With HSE, we obtain for Nb replacing Si in 4H-CSi (4H, Si(k) site, charge state -1, 2 unpaired electrons) (remark: rough, as its electronic state depends on the k-points) an on-site spring constant k_min of niobium in the most compliant direction of 13.0 eV/Å², a middle eigenvalue of the on-site force-constant matrix of Nb of 27.1 eV/Å² and a largest eigenvalue of the on-site force-constant matrix of Nb of 27.1 eV/Å².